Simulation summary

dissociation of adsorbed AlH₂F into AlHF* and H* on Al-terminated Al₃Ta(110)
functional: rev-vdW-DF2
remark: this method puts whole depositions too far uphill
reaction energy E_rxn, non-interacting separate adsorbates: 0.66 eV

gaseous TaCl3(OEt), name: trichloro(ethoxo)tantalum
functional: r2SCAN-D4//ωB97X-D3(BJ)
remark: not checked against measurements
first vertical ionization energy: 7.02 eV
adiabatic ionization energy: 6.22 eV
electron affinity at the fixed neutral geometry: 0.67 eV
adiabatic electron affinity EA_ad: 1.40 eV
E(neutral) − E(anion) at the anion's equilibrium geometry: 2.17 eV

isolated slab with 6 metal-atom layers built from bulk P42/nmc HfO₂ in the (101) orientation, both faces clean, 1 O vacancy and 1 substitutional Ca (Hf site, mid-film) per 45 Å² cell, (hkl) in the 3.6 × 3.6 × 5.2 Å setting
functional: one-shot HSE06 on r2SCAN+rVV10 orbitals and geometries
remark: not checked against measurements; the doped film is only metastable
solution energy (taking up rock-salt CaO and giving off monoclinic HfO2): -0.278 eV per Ca

gallium-doped Hf₀.₅Zr₀.₅O₂, antipolar orthorhombic phase (Pbca), 6.25% of cation sites doped, 1.56% of oxygen sites vacant as compensation, in-plane cell vectors of the polar phase's (001) plane scaled by +2% biaxial strain, own orientation of lowest energy, one special quasi-random Hf₁₅Zr₁₅Ga₂O₆₃ cell
functional: HSE06 on r2SCAN+rVV10 geometries
remark: not checked against measurements
calculated electronic band gap (counting any defect levels): 5.24 eV

neutral Xe atom interacting with a neutral Pb atom in vacuum, lowest state found, E_int/Vnn, with Vnn the nuclear repulsion energy
functional: scalar-relativistic r2SCAN
remark: not checked against measurements; lacks spin-orbit coupling, which matters here
Coulomb screening factor for atoms 2 Å apart: 0.000314
Coulomb screening factor for atoms 2.2 Å apart: 0.000169
Coulomb screening factor for atoms 2.4 Å apart: 8.53e-05
Coulomb screening factor for atoms 2.6 Å apart: 3.82e-05
Coulomb screening factor for atoms 2.8 Å apart: 1.28e-05
Coulomb screening factor for atoms 3 Å apart: 8.38e-08

interstitial N in a stack of orthorhombic Hf0.5Zr0.5O2 between TiN(111) electrodes with 5.6 more O per nm², 1.5 Å from the electrode's outer plane at interface 1, 6.3×10¹³ per cm²
functional: r2SCAN
remark: one site in one model; the defect moves or rebonds away from this site; not checked against measurements
formation energy at the metal gate Fermi level, chemical potential from N₂ molecules: -2.99 eV

gaseous CoF(CO)3, name: tricarbonylfluorocobalt
functional: B2GP-PLYP-D3(BJ)//ωB97X-D3(BJ)
remark: not checked against measurements; spin-contaminated
E(neutral) − E(anion) at the anion's equilibrium geometry: 1.59 eV

interstitial O₂ in an amorphous In–Ga–Zn oxide with atomic ratio In:Ga:Zn = 3:2:1, adjacent to a void, where the 0 charge state is a spin-triplet O₂ molecule with one O coordinated to Zn at 2.36 Å and the other to no cation
functional: DD-PBE0
remark: a learned potential made the glass; not checked against measurements, and a related check on crystals missed; one site in one model
effective Hubbard correlation energy U of the defect: 0.08 eV

polar orthorhombic (Pca21) Hf0.5Zr0.5O2 with Y on 6.25% of the cation sites and compensating vacancies on 1.56% of the O sites, stress-free, one quasi-random Hf15Zr15Y2O63 cell, single domain, axis 1 the long one and 3 along the polarization as counted from fluorite
functional: r2SCAN
remark: not checked against measurements
elastic constant C44: 85 GPa
elastic constant C55: 77 GPa
elastic constant C66: 114 GPa

electron-induced dipolar dissociation of gaseous RuS₃ into S⁻ and rearranged RuS₂⁺
functional: r2SCAN-D4//ωB97X-D3(BJ)
remark: not checked against measurements; the double hybrid and the other functionals disagree
thermochemical onset at 0 K: 10.29 eV

Si(100)-(2×1), with one H on each dimer atom, band of the symmetric C-H stretch of CH3 bonded to C (3 modes per cell) at the reacting site after the step Si-H* + Hf(NEtMe)4 → Si-Hf(NEtMe)3* + HNEtMe, 1.2 nm² cell
functional: PBEsol
remark: not checked against measurements; the product may have lower forms
infrared band strength per cell for out-of-plane polarisation: 20 km/mol

amorphous indium gallium zinc oxide with an atomic ratio of In:Ga:Zn = 1:1:2, 12 O atoms (those within 4 Å of the defect) at an O vacancy (charge +2; the missing O was bonded to 2 Ga and 1 Zn; nearest metals Ga at 1.7 Å, Zn at 1.9 Å, Ga at 1.9 Å, Zn at 3.3 Å and In at 3.3 Å)
functional: r2SCAN
remark: not checked against measurements; a learned potential made the glass; the structure isn't a minimum in HSE06; includes a lasting rearrangement of the glass; without the cell's charged background, about 0.2 eV higher per unit of positive charge
average defect-induced change in the initial-state O 1s binding energy of the same atoms: 0.38 eV

net ALD reaction TiBr₄(g) + 4/3 Si₃H₈(g) → TiSi₂(s) + 16/3 H₂(g) + 2 SiBr₂(g)
functional: optB88-vdW//rev-vdW-DF2
remark: this method missed its lab check, putting depositions too far uphill
electronic reaction energy ΔEr: 2.67 eV
reaction Gibbs energy at 200 °C with all gaseous species at partial pressures of 1 bar: -0.28 eV
reaction Gibbs energy at 300 °C with all gaseous species at partial pressures of 1 bar: -0.83 eV
reaction Gibbs energy at 400 °C with all gaseous species at partial pressures of 1 bar: -1.38 eV

bare Ru(0001) surface, reaction Hf(OiPr)4 → C12H27HfO4* + H* (by C-H scission; Hf(OiPr)4 = tetraisopropoxohafnium) at a full inhibitor layer of butanethiol (bound by BuSH → C4H9S* + ½ H2; 5.7 per nm²), less one molecule per cell,, 1.57 nm² surface unit cell, gas-phase pressure of 10 Pa
functional: transition-state theory on r2SCAN+rVV10
remark: not checked against measurements; an unconfirmed saddle; assumes that the H is carried off; with estimated vibrations
lg(r_net / s⁻¹) per site, competing pathways excluded, T = 150 °C: -4.7
lg(r_net / s⁻¹) per site, competing pathways excluded, T = 250 °C: -4.7
lg(r_net / s⁻¹) per site, competing pathways excluded, T = 350 °C: -4.7

free-standing (0001) film of 6 cation layers cut from layered hexagonal (P63/mmc) GaN, hkl relative to a 3.3 Å × 3.3 Å × 4.7 Å cell, unpassivated
functional: HSE06 on r2SCAN+rVV10 geometries
remark: this method missed its lab check; the k-mesh can miss a band edge
IE from the bulk valence band edge (two-face mean): 5.30 eV

reaction Rh(acac)(CO)* → Rh(acac)* + CO* on Rh(111), acac: acetylacetonate
functional: rev-vdW-DF2
Rh-C separation at the saddle point for the dissociating bond: 2.60 angstrom
magnitude of the imaginary frequency at the transition state in the rigid-slab approximation: 70 cm⁻¹
Bader charge on the adsorbate in the transition state (net): -0.19 e
ΔZPE‡ (forward): -0.02 eV